Within r2SCAN on r2SCAN+rVV10 geometries, a substrate-free ZrO2 film 8 cation layers thick, cut parallel to the (100) plane of the tetragonal P42/nmc crystal (indexed on a 3.6 × 3.6 × 5.2 Å cell, at +3% biaxial strain, bare) (remark: not checked against measurements; the film left that phase as it relaxed, and what it became depends on the search) is found to have an excess energy per surface area (mean of both faces, relative to the equally strained crystal) of 1.300 J/m², an energy relative to the bulk monoclinic (P21/c) phase without strain of 519.7 meV per cation and a magnitude of the difference between its faces' vacuum levels of 0.00 eV.

Within r2SCAN-D4//ωB97X-D3(BJ), gaseous CMe⁻ (triplet, anion of: methylcarbon) (remark: the singlet is spin-contaminated, so the true gap is probably about twice this) is found to have an electronic energy of the singlet relative to the triplet of 0.28 eV.

(cyclopentadienyl)tris(dimethylamido)hafnium adsorbed on amorphous SiO2 with 4.1×10¹⁴ OH/cm² (1.45 nm² cell) was studied in HSE06-D3(BJ)//r2SCAN+rVV10 (remark: not checked against measurements; one patch of a glass that a learned potential made; the slab has a lower form), where its molecular adsorption energy (negative if bound) equals -1.37 eV.

Within r2SCAN on HSE06 geometries, the vacancy-vacancy pair (Va(Si)–Va(N)) in sinoite (Si2N2O) (charge +1, spin 1, about C1 symmetry, nucleus: Si with 2 O at 1.63 to 1.64 Å and 2 N at 1.72 to 1.93 Å, part of the defect, 3.31 Å from the atom with the most spin) (remark: the isotropic part lacks core polarization) is found to have an isotropic ²⁹Si hyperfine coupling a of -8.39 MHz and an axial ²⁹Si hyperfine coupling b (A∥ = a + 2b) of -1.59 MHz.

Within ωB97M-V//ωB97X-D3(BJ), gaseous HfCp2(OH)2 (name: bis(cyclopentadienyl)dihydroxohafnium) is found to have a C 2p share of the orbital emptied by vertical ionization of 83 %, a O 2p share of the orbital emptied by vertical ionization of 8 %, a Hf 5d share of the orbital emptied by vertical ionization of 6 % and a root-mean-square radius of the orbital emptied by vertical ionization of 2.6 Å.

Ga-doped 3C-SiC (F-43m, 7.6×10²⁰ cm⁻³, 1.56% of Si sites substituted) (periodic array of neutral dopants, at the undoped r2SCAN lattice, no spin-orbit coupling) was studied in r2SCAN (remark: not checked against measurements), where its Fermi level below the valence band edge (undoped host with as many holes in rigid bands) equals 0.096 eV and its density of states at the Fermi level (undoped host with as many holes in rigid bands) equals 1.1e+22 per eV per cm³.

tetragonal SnO2 (P42/mnm) doped with 8.6×10²⁰ cm⁻³ Mo (3.12% of the Sn sites) (periodic array of neutral dopants, at the undoped r2SCAN lattice, no spin-orbit coupling) was studied in r2SCAN (remark: not checked against measurements; dopant states pin the Fermi level, so the carrier count is an estimate), where its computed mean energy of the majority-spin impurity band in the gap (above the valence band edge) equals 1.27 eV, its computed bottom of the majority-spin impurity band in the gap (above the valence band edge) equals 1.26 eV, its computed top of the majority-spin impurity band in the gap (above the valence band edge) equals 1.27 eV, its filling of the majority-spin impurity band in the gap equals 100 %, its share on Mo of the majority-spin impurity band in the gap equals 76 % and its share on Mo's neighbors of the majority-spin impurity band in the gap equals 8 %.

an anatase TiO2 supercell of 8 formula units with 2 Ga and 2 Ta substituting for Ti (lowest arrangement found, stress-free, space group C2/m) was studied in HSE06 on r2SCAN+rVV10 geometries (remark: not checked against measurements), where its computed band gap equals 3.90 eV.

An ordered monolayer of the phosphonic acid C11H25O3P (R-PO(OH)2 → RPO3H* + H*, R = undecyl, H* on a surface anion) on bare monoclinic HfO2(001) was studied in rev-vdW-DF2 (remark: this kind of calculation missed its lab check; at one density or more, includes a rearrangement of the surface; at one density or more, protons moved, so the layer isn't quite the equation's product), where its packing density with the lowest energy per molecule (out of 2.53 and 3.79) equals 2.53 molecules/nm².

Within optB88-vdW//rev-vdW-DF2, the splitting of surface-bound SiH into adsorbed hydrogen and silicon atoms on Mo(321) (remark: the same calculation in rev-vdW-DF2 missed its lab check) is found to have an activation barrier from the adsorbed reactant of 0.03 eV.

the first-order saddle point on the gas-phase ligand-exchange pathway from RuCl4 + BH3 to RuHCl3 + BH2Cl (singlet path, step 2 of 2) was studied in ωB97X-D3(BJ), where its magnitude of the imaginary frequency equals 64 cm-1, its Ru-B distance (additional bond between the two reactants) equals 2.11 Å, its Ru-B Mayer bond order (additional bond between the two reactants) equals 0.60, its Ru-H distance (additional bond between the two reactants) equals 1.69 Å, its Ru-H Mayer bond order (additional bond between the two reactants) equals 0.39 and its total Hirshfeld charge on the first reactant's atoms equals -0.04 e.

the wet-etch reaction in which OH⁻(aq) splits the Si-Cl bond at a residual Cl site of SiO2 represented by the cluster Si(OSiH3)2(OH)-Cl (3 further explicit waters, etchant at 1 mol/L, direct path with no adduct) was studied in r2SCAN-D4/SMD//B3LYP-D4 (remark: this method missed its lab check; the change with temperature is unreliable), where its log10 of the Eyring rate per bond in s⁻¹ (80 °C, 1 mol/L of etchant) equals 5.6.

monoclinic (P21/c) Hf0.5Zr0.5O2 with V on 12.5% of cation sites and N on 6.25% of anion sites (stress-free, one quasi-random Hf14Zr14V4O60N4 cell) was studied in r2SCAN+rVV10 (remark: not checked against measurements), where its energy relative to the polar Pca21 phase equals -24.7 meV per formula unit.

N on O's site next to interstitial H in rutile GeO2 [P42/mnm] (charge +1, spin 1/2, about Cs symmetry, nucleus: N with 3 Ge at 1.90 to 1.95 Å, part of the defect and with the most spin) was studied in HSE06, where its isotropic ¹⁴N hyperfine coupling a equals 35.0 MHz, its axial ¹⁴N hyperfine coupling b (A∥ = a + 2b) equals 42.5 MHz, its quadrupole coupling eQVzz/h of ¹⁴N equals 3.66 MHz, its field-gradient asymmetry η equals 0.10, its net spin on the atom (in its Voronoi cell) equals 0.895 electrons and its net s spin on the atom (in its PAW sphere) equals 0.024 electrons.

silicon-doped, cation-deficient GaN, hexagonal BN-like polymorph with planarity enforced, 18.8% dopant and 6.25% compensating vacancies on cation sites (stress-free, one quasi-random Ga36Si9N48 cell) was studied in r2SCAN+rVV10 (remark: not checked against measurements), where its energy relative to the wurtzite phase equals 422.9 meV per formula unit.

Within rev-vdW-DF2, CHCHCHCHCHCO(a) → CCHCHCHCHCO(a) + H(a) on the Rh(111) facet (remark: not checked against measurements) is found to have a reaction energy (each species adsorbed separately) of -0.23 eV.